1. AgHoSb2 (P4/nmm, tetragonal): r2SCAN+rVV10 density 8.96 g/cm³, energy above competing phases -8 meV/atom, states at Fermi level 0.28 per eV per atom
2. AlSc3N (Pm-3m, cubic): r2SCAN density 3.42 g/cm³, cohesive energy 5.29 eV/atom, states at Fermi level 0.48 per eV per atom
3. Rh2MoB2 (P31, trigonal): r2SCAN density 9.84 g/cm³, energy above competing phases 95 meV/atom, cohesive energy 6.11 eV/atom, states at Fermi level 0.50 per eV per atom
4. MgSe2 (Pnnm): r2SCAN+rVV10 density 4.40 g/cm³, energy above competing phases 44 meV/atom, cohesive energy 3.37 eV/atom
5. Tl2Mg4CaGe (P4/mmm, tetragonal): r2SCAN density 5.18 g/cm³, energy above competing phases 43 meV/atom, cohesive energy 2.38 eV/atom, states at Fermi level 0.34 per eV per atom
6. Al5NaGe (P4/nmm, tetragonal): PBEsol density 3.01 g/cm³, states at Fermi level 0.32 per eV per atom
7. Ca2ThS3 (P4/nmm): r2SCAN density 4.87 g/cm³, energy above competing phases 21 meV/atom, cohesive energy 5.46 eV/atom, states at Fermi level 0.29 per eV per atom
8. glaserite-type V2ScK3O8: r2SCAN density 3.06 g/cm³, energy above competing phases -32 meV/atom, cohesive energy 5.55 eV/atom
9. Fe3CrO8H4 (R3m, rhombohedral): r2SCAN+rVV10 density 4.02 g/cm³, energy above competing phases 60 meV/atom, cohesive energy 4.72 eV/atom
10. palladium monohydride (P42/mmc, tetragonal): r2SCAN density 9.53 g/cm³, energy above competing phases -35 meV/atom, cohesive energy 3.32 eV/atom, states at Fermi level 0.26 per eV per atom [experimental value: PdH (Fm-3m): cohesive energy = 3.29 eV per atom]
11. TaV2Os (F-43m): r2SCAN density 13.53 g/cm³, energy above competing phases 50 meV/atom, cohesive energy 6.71 eV/atom, states at Fermi level 0.50 per eV per atom
12. AcTeS (I4/mmm): r2SCAN density 7.23 g/cm³, energy above competing phases 82 meV/atom, cohesive energy 4.83 eV/atom, states at Fermi level 0.18 per eV per atom
13. ZnBa2TeO6 (R-3m, rhombohedral): r2SCAN+rVV10 density 6.72 g/cm³, energy above competing phases 8 meV/atom, cohesive energy 4.86 eV/atom
14. HfCsOF3 (Pmmm, orthorhombic): r2SCAN+rVV10 density 5.77 g/cm³, energy above competing phases 118 meV/atom, cohesive energy 5.83 eV/atom
15. SrSbO2Cl (Cmcm, orthorhombic): r2SCAN+rVV10 density 4.99 g/cm³, energy above competing phases -63 meV/atom, cohesive energy 4.74 eV/atom
16. CaRb2H4 (I4/mmm, tetragonal): r2SCAN+rVV10 density 2.45 g/cm³, energy above competing phases 7 meV/atom, cohesive energy 2.34 eV/atom
17. Li2BaPt (Pmmn): r2SCAN density 6.17 g/cm³, energy above competing phases 17 meV/atom, cohesive energy 3.20 eV/atom, states at Fermi level 0.27 per eV per atom
18. CdPd (P4/mmm, tetragonal): r2SCAN density 10.75 g/cm³, energy above competing phases -51 meV/atom, cohesive energy 3.05 eV/atom, states at Fermi level 0.23 per eV per atom
19. Heusler AlHfPd2 (Fm-3m, cubic): r2SCAN density 10.67 g/cm³, energy above competing phases -2 meV/atom, cohesive energy 5.37 eV/atom, states at Fermi level 0.55 per eV per atom
20. Bi2GeTe4 (R-3m): optB86b-vdW density 7.33 g/cm³, energy above competing phases 5 meV/atom [experimental value: density = 7.512 g/cm³ (trigonal, X-ray density)]
21. Ni2In-type NiFeGe: r2SCAN density 8.54 g/cm³, energy above competing phases 52 meV/atom, cohesive energy 4.53 eV/atom, states at Fermi level 0.47 per eV per atom
22. Zn4P2Se (I-4m2, tetragonal): r2SCAN density 4.94 g/cm³, cohesive energy 2.56 eV/atom
23. pyrite-type copper ditelluride: r2SCAN density 7.24 g/cm³, energy above competing phases 48 meV/atom, cohesive energy 2.82 eV/atom, states at Fermi level 0.60 per eV per atom
24. TaHgS2 (P63/mmc, hexagonal): r2SCAN density 8.19 g/cm³, energy above competing phases 33 meV/atom, cohesive energy 4.47 eV/atom, states at Fermi level 0.54 per eV per atom
25. Sn2CoY (Cmcm, orthorhombic): r2SCAN density 7.71 g/cm³, energy above competing phases 80 meV/atom, cohesive energy 4.22 eV/atom, states at Fermi level 0.40 per eV per atom
26. CaYAlO4 (I4mm): r2SCAN density 4.67 g/cm³, energy above competing phases 16 meV/atom, cohesive energy 6.53 eV/atom
27. TiPN3 (Pmc21, orthorhombic): r2SCAN density 3.34 g/cm³
28. Heusler FeCo2Si: r2SCAN density 7.63 g/cm³, energy above competing phases -54 meV/atom, cohesive energy 5.11 eV/atom, states at Fermi level 0.17 per eV per atom
29. 2H-tantalum(IV) sulfide (P63/mmc, hexagonal): r2SCAN+rVV10 density 6.96 g/cm³, states at Fermi level 0.56 per eV per atom [experimental value: density = 6.86 g/cm³ (hexagonal)]
30. Ga7Ni3 (Im-3m, cubic): r2SCAN density 7.54 g/cm³, cohesive energy 3.69 eV/atom, states at Fermi level 0.21 per eV per atom
31. yttrium oxysulphate (C2/c, monoclinic): r2SCAN+D4 density 4.83 g/cm³, energy above competing phases -75 meV/atom
32. BeSiP2 (P-4m2): r2SCAN density 2.47 g/cm³, energy above competing phases 8 meV/atom, cohesive energy 4.25 eV/atom